[r2SCAN+rVV10] C13H22O2 [P21, #4]: ΔE(VB1–VB2) = 0.10 eV
[r2SCAN+rVV10] RbCuPtSe3 [P21/m]: rubidium electric field gradient (Vzz) = -3.32 ×10²¹ V/m², asymmetry parameter η of the Rb EFG tensor = 0.85, absolute value of the nuclear quadrupole coupling constant of rubidium = 10.7 MHz, highest Rb NQR frequency = 5.97 MHz, copper electric field gradient (Vzz) = -1.83 ×10²¹ V/m², asymmetry parameter η of the Cu EFG tensor = 0.82
[r2SCAN] CoNiPt14 [Amm2, #38]: formation energy from the elements = -0.02 eV per atom
[r2SCAN+rVV10] Cs6Au3I2Br [C2/m, #12]: energy above the ground-state hull = 82 meV/atom, E_coh per atom = 2.73 eV per atom, theoretical density = 4.83 g/cm³, formation energy per atom including spin-orbit coupling = -0.985 eV per atom
[r2SCAN] Li2IrIn [F-43m]: interband part of Im ε(ω) at a photon energy of 3 eV = 7.3, interband part of Im ε(ω) at a photon energy of 5 eV = 3.0
[r2SCAN] LaCo4Ge2 [P42/mnm, #136]: plasma frequency = 3.08 eV, vF,rms = 2.96 ×10⁵ m/s, ρ0λ product = 19.0 ×10⁻¹⁶ Ω m², minimum unscreened plasma frequency = 2.73 eV, ωp,max = 3.69 eV, ρλ product along the best axis = 12.3 ×10⁻¹⁶ Ω m²
[r2SCAN] V3C2 [P21/m]: small-sphere absorption in water over the 400–700 nm range = 15 μm²/μm³, small-sphere absorption in water over the 700–1350 nm range = 4.5 μm²/μm³
[r2SCAN shifted to the HSE06 gap] Sc2NiPdSb2 [Pm, #6]: n∞ = 4.06, optical permittivity ε_opt = 16.5, index of refraction at 589 nm = 4.58, Δn(λ → ∞) = 0.017, birefringence (λ = 589 nm) = 0.061, direct absorption onset at α = 1 μm⁻¹ = 1.24 eV
[r2SCAN+rVV10] boron monoselenide [Fmm2, #42]: mean atomic volume = 16.5 Å^3/atom
[r2SCAN] Ni2PdAl3 [P4/mmm, #123]: N(EF) = 0.35 per eV per atom
[r2SCAN] MnFe6Ge6 [P6/mmm, #191]: shear modulus = 72.6 GPa, Young modulus = 182 GPa, Poisson ratio (ν) = 0.26, theoretical density = 7.76 g/cm³, incompressibility K = 125 GPa, universal anisotropy = 0.57
[r2SCAN] Hf2FeNi [P4/mmm, #123]: plasma frequency = 4.97 eV, vF,rms = 4.70 ×10⁵ m/s, ρ0λ product = 9.88 ×10⁻¹⁶ Ω m², minimum unscreened plasma frequency = 4.76 eV, ωp,max = 5.07 eV, ρλ product along the best axis = 9.44 ×10⁻¹⁶ Ω m²
[r2SCAN] Zr2Ni2In [Cmmm, #65]: plasma frequency = 4.33 eV, vF,rms = 4.47 ×10⁵ m/s, ρ0λ product = 12.5 ×10⁻¹⁶ Ω m², minimum unscreened plasma frequency = 2.98 eV, ωp,max = 5.52 eV, ρλ product along the best axis = 8.01 ×10⁻¹⁶ Ω m²
[r2SCAN] NiPd5Zn6 [Cmmm]: average Bader charge of Ni = -0.14 e, average Bader charge of Pd = -0.49 e, average Bader charge of Zn = 0.43 e
[HSE06] bismuth scandate [Pnma, #62]: computed Eg^dir = 4.06 eV, computed E_gap with SO coupling = 3.62 eV, computed smallest same-k valence-to-conduction gap with SOC = 3.77 eV
[r2SCAN+U] LiCoCrO4 [C2/c, #15]: density of states effective mass for electrons = 4.6 m0, Nc at 300 K = 2.4e+20 per cm³, energy offset of the next same-spin conduction band = 0.00 eV, mh = 5.8 m0, density-of-states mass md* for holes = 6.2 m0, Nv at 300 K = 3.9e+20 per cm³